DFT results

a SiHI<sub>3</sub> surface species on C54-TiSi<sub>2</sub>(131) with Si and Ti in the outermost layer (axis lengths a < b < c) was studied in optB88-vdW//rev-vdW-DF2 (remark: the same calculation in rev-vdW-DF2 missed its lab check on binding energies; an adsorbate has partly split; some starts fell apart, so it may be short-lived), where its adsorption free energy in the harmonic approximation at 200 °C and 10 Pa equals -1.30 eV, its adsorption free energy in the harmonic approximation at 300 °C and 10 Pa equals -1.05 eV and its adsorption free energy in the harmonic approximation at 400 °C and 10 Pa equals -0.79 eV.
the gas-phase reaction BH2Br → BH2 + Br was studied in r2SCAN-D4//PBE0-D3(BJ) (remark: not checked against measurements), where its bond dissociation enthalpy at 298 K equals 437.9 kJ mol⁻¹.
the Mo–Re pair (neutral atoms, isolated) (state: lowest found, energy reference: free atoms) was studied in scalar-relativistic PBE0 (remark: not checked against measurements; lacks spin-orbit coupling, which matters here), where its potential energy of interaction with the atoms 1.8 Å apart equals -0.697 eV and its potential energy of interaction with the atoms 2 Å apart equals -2.133 eV.
Within r2SCAN-D4//ωB97X-D3(BJ), the IrF<sub>5</sub> + CH<sub>3</sub>F abstraction channel of the gas-phase IrF<sub>6</sub> + CH<sub>3</sub> reaction (remark: the same calculation in ωB97M-V missed its lab check on transition metals' reaction enthalpies; a ground state's spin is unsure; strong spin-orbit coupling is left out) is found to have a ΔH of reaction at 298 K of -56.1 kJ mol⁻¹.
Within r2SCAN+rVV10 on rescaled PBEsol geometries, the (4 3 -1) surface of MoSi<sub>2</sub> (C11b structure, unreconstructed, vicinal to (110), lowest-energy edge termination in PBEsol at midway chemical potentials, whose least coordinated atom is Si with 5 neighbours, stoichiometric) (remark: not checked against measurements) is found to have a work function of 4.3 eV.
the reaction Ir(C2H4)Cl2* → IrCl2* + C2H4* on Ir(111) was studied in optB88-vdW//rev-vdW-DF2 (remark: this method puts whole depositions too far uphill; a bond is so stretched that an adsorbate may be little more than its pieces), where its energy of reaction with all species adsorbed separately equals -0.19 eV.
a H<sub>2</sub>_i molecule in a-In-Ga-Zn-O at an In:Ga:Zn atomic ratio of 1:3:2 was studied in HSE06 (relaxed in HSE06) (remark: a learned potential made the glass; not checked against measurements), where its standard deviation over void-adjacent sites of the lowest single-step barrier for H<sub>2</sub> dissociation into a metal-bound H and a hydroxyl in charge state 0 equals 0.16 eV and its H<sub>2</sub> migration barrier standard deviation (lowest single hop per site, over sites next to voids, defect charge 0) equals 0.28 eV.
the gas-phase bond fission of Si(O)H<sub>2</sub> yielding Si(O)H + H was studied in PBE0-D3(BJ)//ωB97X-D3(BJ) (remark: not checked against measurements), where its D_0 equals 3.33 eV.
Si<sub>Te</sub> in paratellurite (TeO<sub>2</sub>) was studied in r2SCAN with HSE06 band edges (remark: a further charge may be stable), where its maximum stable charge state equals 0.00 e and its lowest stable charge state q equals -2 e.
An ordered monolayer of the alkyne C6H10 (R-C≡CH → RCC* + ½ H2, R = butyl) on bare W(110) (4.04 molecules per nm², 2 per cell) was studied in rev-vdW-DF2 (remark: this kind of calculation missed its lab check), where its monolayer height, measured from the uncoated surface's highest atom to the molecules' highest atom with H omitted equals 5.8 Å.
a 3-atom Cu cluster on bare CoSi2(111), ending in a Si-Co-Si trilayer (lowest flat-lying form) was studied in r2SCAN+rVV10, where its shortest Cu-Cu distance in the cluster equals 2.60 Å, its shortest interatomic distance to Co in the surface equals 2.30 Å, its overall charge state of the cluster from Bader charge analysis equals 0.09 e, its Hirshfeld net spin population N↑ − N↓ of the cluster equals 0.0 Bohr magnetons and its adhesion energy relative to the free cluster frozen in its supported geometry (positive = bound) equals 9.85 eV.
The H<sub>i</sub>–H<sub>i</sub> center in alpha-Al<sub>2</sub>O<sub>3</sub> (R-3c) (charge +2, atom: Al with 6 O at 1.81 to 2.21 Å, 4.0 Å from the defect) was studied in PBEsol ΔSCF on r2SCAN geometries (remark: such values missed their lab check, which had only other elements), where its Al 2p core-level shift relative to the perfect crystal equals 0.81 eV.
gaseous Zr(MeCp)2(OMe) (name: methoxobis(methylcyclopentadienyl)zirconium) was studied in ωB97X-D3(BJ), where its net Hirshfeld charge on the Zr atom equals 0.41 e, its least positive Hirshfeld charge on one methylcyclopentadienyl ligand equals -0.08 e, its most positive Hirshfeld charge on one methylcyclopentadienyl ligand equals -0.07 e, its Hirshfeld partial charge on the methoxido ligand equals -0.25 e, its Zr Hirshfeld spin population equals 0.77 and its lowest Hirshfeld spin population on one methylcyclopentadienyl ligand equals 0.11.
Within hybrid DFT (HSE06), rock-salt ZrN (r2SCAN lattice parameters and atomic positions) is found to have a ρ₀λ product (constant mean free path approximation) of 6.73 ×10⁻¹⁶ Ω m².
Within DFT (r2SCAN), a Zn atom (with a share of the trapped electrons; neighbours O at 2.07, 2.07 and 2.15 Å; nearest metal Ga at 2.39 Å; 3.21 Å from the defect) at an O vacancy holding one H (charge -1; as H on metal; the missing O was bonded to 2 Ga and 2 Zn; nearest metals Ga at 1.8 Å, Zn at 2.6 Å, Zn at 2.8 Å, Zn at 3.3 Å and Zn at 3.4 Å) in amorphous Ga-Zn oxide (Ga:Zn = 1:2) (remark: not checked against measurements; a learned potential made the glass; metals trap two of the electrons, and in HSE06 such forms are almost never as stable as charge +1; includes a lasting rearrangement of the glass; without the cell's charged background, about 0.2 eV higher per unit of positive charge; with the core hole its sign may differ) is found to have a Zn 1s BE shift (initial state only) vs. mean Zn BE of the defect-free film of 0.31 eV and an initial-state ΔBE(Zn 1s) vs. the same atom without the defect of 0.23 eV.
the reaction Ru(EtCp)(dmpd)* + O* → Ru(dmpd)* + cyclo[C(CH2CH3)(O)CHCHCHCH]* on Ru(0001) precovered with 5.0 O per nm² (1.59 nm² cell, dmpd: 2,4-dimethylpentadienyl) was studied in RPBE//rev-vdW-DF2 (remark: a lower path, on which other bonds change too, may exist; DFT didn't follow the whole path), where its activation energy E<sub>a</sub> (reference: reactants adsorbed separately) equals 1.92 eV.
Within r2SCAN+rVV10//rev-vdW-DF2, Al(EtCp)Cl adsorbed on Al-terminated RuAl(100) (remark: the same calculation in rev-vdW-DF2 missed its lab check) is found to have a ΔE<sub>form</sub> (ref. Al(s), CH<sub>4</sub>(g), HCl(g), H<sub>2</sub>(g)) of 5.42 eV.
layered hexagonal AlN (layers constrained to be planar) with 33.3% of all cations replaced by Sc, exclusively in alternate basal planes (Al<sub>32</sub>Sc<sub>16</sub>N<sub>48</sub> cell at its equilibrium lattice parameters) was studied in DFT (PBEsol) (remark: not checked against measurements), where its energy difference from the wurtzite phase, E − E<sub>wurtzite</sub> equals 64.3 meV per formula unit.
gaseous InMe(NiPr2) (name: (diisopropylamido)(methyl)indium) was studied in ωB97M-V without VV10//ωB97X-D3(BJ) (remark: not checked against measurements), where its average static electronic dipole polarizability equals 21.5 Å³.
Within PBEsol on HSE06 geometries, Mn<sub>Si</sub> in diamond cubic Si (Fd-3m) (charge +1, spin 1, about Td symmetry, nucleus: Si with 4 Si at 2.36 Å, 5.95 Å from the atom with the most spin, mean of 12 alike) (remark: may be spin-contaminated; the isotropic part lacks core polarization) is found to have a ²⁹Si isotropic hf coupling (A<sub>xx</sub> + A<sub>yy</sub> + A<sub>zz</sub>)/3 of 1.13 MHz and an anisotropic ²⁹Si hyperfine constant b (A∥ = a + 2b) of 0.84 MHz.
Methoxytrimethylsilane adsorbed on amorphous Si3N4 with 4.3 NH2 and 4.3 NH per nm² (1.16 nm² cell) was studied in r2SCAN+rVV10 (remark: one patch of a glass that a learned potential made; the slab has a lower form), where its difference in cell dipole moment, after minus before adsorption (positive if its positive end points outward) equals 0.12 e Å, its adsorption-energy ZPE correction equals 0.04 eV and its entropy of adsorption in the harmonic approximation at 250 °C and 1 bar equals -177 J/(mol K).
a Pca2_1 Hf<sub>0.5</sub>Zr<sub>0.5</sub>O<sub>2</sub> (101) slab in vacuum (8 cation layers) (unpassivated surfaces, +1.5% equibiaxial strain, polar direction c, Hf and Zr ordered in alternate layers) was studied in one-shot HSE06 on r2SCAN+rVV10 orbitals and geometries (remark: not checked against measurements; it may have no barrier to the lower form; only metastable; the k-mesh can miss a band edge), where its ionization energy (IE) of the surface toward which the polarization points equals 5.80 eV, its ionization energy of the negative polar surface equals 7.44 eV, its electron affinity (positive polarization face) equals 1.43 eV, its electron affinity (negative polarization face) equals 3.07 eV and its calculated bandgap energy (counting any surface states) equals 4.4 eV.
Within rev-vdW-DF2, a single C atom adsorbed on a suspended 2H-WSe<sub>2</sub> monolayer (remark: the same atoms are lower as another defect; such values missed their lab check) is found to have a (+1/+2) double donor level above the valence band of -0.26 eV, a (+1/+2) double donor level below the conduction band of 1.86 eV, a Fermi-level position of the +2/+1 charge-state transition, with the vacuum level as zero of -5.57 eV, a (0/+1) donor level above the valence band of 0.62 eV, a (0/+1) donor level below the conduction band of 0.98 eV and a Fermi-level position of the +1/0 charge-state transition, with the vacuum level as zero of -4.69 eV.
Al_3 cluster on monolayer MoS<sub>2</sub> (minimum-energy piled-up or vertical arrangement) was studied in r2SCAN+rVV10 (remark: the heaped form may be barely stable, or a saddle), where its shortest Al-Al distance in the cluster equals 2.61 Å, its shortest interatomic distance to S in the surface equals 2.36 Å, its overall charge state of the cluster from Bader charge analysis equals 1.63 e, its Hirshfeld net spin population N↑ − N↓ of the cluster equals 0.3 Bohr magnetons and its adhesion energy relative to the free cluster frozen in its supported geometry (positive = bound) equals 1.41 eV.